Within HISS, an O vacancy with added N near the interface of amorphous Al2O3 on amorphous InGaZnO4 (1.2 Å into the amorphous Al2O3 from interface 1) (remark: one site in one model; the passivant doesn't stay bonded at the defect; includes a wider rearrangement of the stack; an unsure charge correction; the same calculation in HSE06 missed its lab check) is found to have a Fermi level above the amorphous InGaZnO4 VBM at which charge states +5 and +3 have equal formation energy of 1.58 eV. Within LAK with a full core hole on r2SCAN geometries, an O atom (neighbours Ga at 1.83 Å (which has 4 O), In at 2.05 Å (5 O), In at 2.23 Å (6 O)) in amorphous InGaZnO4 (cooled at 3 K/ps) (defect-free, quenched sample 5, 1 eV broadening, energy scale calibrated to ZnO's measured peak) (remark: such values missed their lab check; a learned potential made the glass) is found to have a X-ray absorption onset E_onset at the O K edge (0.25 Mb criterion) of 531.57 eV, an E_centroid (O K-edge XAS, 528–548 eV) of 538.41 eV, a photon energy of the 1st of 3 absorption maxima at the oxygen K edge of 533.8 eV, an E_peak (O K-edge XAS, 2nd of 3 peaks) of 536.4 eV and a photon energy at the 3rd of 3 O K-edge absorption maxima of 541.0 eV. aluminium antimonide (No. 216) (under uniaxial tension along [110], all other stress components relaxed) was studied in r2SCAN, where its lateral strain in the [001] direction at 1% elongation equals -0.5 %, its lateral strain in the [001] direction at 2.5% elongation equals -1.1 %, its lateral strain in the [001] direction at 5% elongation equals -2.4 %, its lateral strain in the [001] direction at 7.5% elongation equals -3.6 %, its lateral strain in the [001] direction at 10% elongation equals -4.9 % and its lateral strain in the [001] direction at 12.5% elongation equals -6.3 %. B diffusion along the coincidence interface of Ir(111) with Ti-terminated TiN(111) (matched at 16:13 surface cells, rotated by 13.9°, TiN strained by 0.8% and 0.8%) was studied in PBEsol (remark: the same calculation in r2SCAN missed its lab check; an idealized interface), where its total activation energy for diffusion along [-101] equals 2.41 eV, its total activation energy for diffusion along [1-21] equals 2.41 eV, its activation energy in the easiest direction minus the bulk value equals -0.09 eV and its segregation-corrected activation energy difference, Q_gb + E_seg − Q_bulk (easiest direction) equals -1.03 eV. gaseous MnH(CO)3 (name: tricarbonylhydridomanganese) was studied in binary-encounter-Bethe (BEB) theory on Hartree-Fock orbitals with an ωB97M-V threshold (remark: not checked against measurements; a ground state's spin is unsure), where its σ_ion (total, electron impact, 8 eV) equals 0.0837 Å², its σ_ion (total, electron impact, 10 eV) equals 0.381 Å², its σ_ion (total, electron impact, 12 eV) equals 0.762 Å² and its σ_ion (total, electron impact, 15 eV) equals 1.43 Å². Within r2SCAN+rVV10, a 5-atom Sb cluster on bare GaAs(110) (unreacted with the surface) (remark: this method missed its lab check; the flat form isn't level) is found to have an energy of the heaped or upright form relative to the flat-lying form of -0.12 eV. A self-supporting film (orientation (0001), thickness 1.28 nm) of tungsten monocarbide (No. 187) (9 atomic layers, W-terminated on both sides, ordered N adlayer of 6.8 atoms/nm² on the top surface, T = 300 K, transport along [11-20]) was studied in RPBE on rescaled r2SCAN geometries (remark: not checked against measurements), where its width-normalized ballistic conductance equals 7.72 G₀/nm, its area-normalized ballistic conductance equals 0.465 ×10¹⁵ S/m², its ballistic conductance per area normalized to the bulk value equals 1.69, its bulk-normalized conductivity (CRTA, same τ as bulk) equals 1.41 and its ballistic conductance ratio G/G_clean (same crystallographic direction) equals 1.16. Within LAK on r2SCAN geometries, a Ga atom (bonded to 4 O at 1.81 to 1.87 Å) in amorphous phase of In-Ga-Zn-O with 1:4:1 cation stoichiometry (quenched structure 4, no defects) (remark: such values missed their lab check; a learned potential made the glass; the sign means little, as η is near 1) is found to have a ⁷¹Ga C_Q of -13.6 MHz. a bilayer of GaSe-type GaInTe2 (Te-Ga-In-Te from the bottom) in AbbA BaaB stacking (stacking listed bottom to top, anions in uppercase) was studied in r2SCAN+rVV10 (remark: not checked against measurements), where its VBM relative to the vacuum level above (at 0.12 of the way from Γ to K) equals -5.359 eV, its layer 1 contribution to the VBM (layers counted from the bottom) equals 42 %, its layer 2 contribution to the VBM (layers counted from the bottom) equals 58 %, its CBM at M vs. vacuum (top surface) equals -4.211 eV, its CBM weight on layer 1 from the bottom equals 59 % and its CBM weight on layer 2 from the bottom equals 41 %. Within HSE06, interstitial hydrogen in amorphous indium tin oxide (In:Sn = 5:1) (sample #1, 155 atoms) (remark: a learned potential made the glass; not checked against measurements; the RPA puts such levels lower in energy) is found to have a (+1/-1) CTL below the CBM (minimum-energy site for each charge, hydridic H only at -1) of -1.51 eV and an E_c − E(+1/-1), lowest-energy site for each charge state of -1.21 eV. Within LAK on r2SCAN geometries, a Ga atom (bonded to 4 O; to 5 O without the defect; 2.31 Å from the defect) at an O vacancy (charge 0; the missing O was bonded to 3 Ga; nearest metals Ga at 1.4 Å, Ga at 1.7 Å, Ga at 2.3 Å, Ga at 3.3 Å and Ga at 3.4 Å) in Ga2O3 with an amorphous structure (remark: such values missed their lab check; a learned potential made the glass; includes a lasting rearrangement of the glass) is found to have a ⁷¹Ga C_Q of 33.1 MHz. C replacing Bi in BiSbTe3 (No. 10) (atomically ordered alloy) was studied in HSE06 (remark: this method missed its lab check), where its highest stable charge state equals 1 e.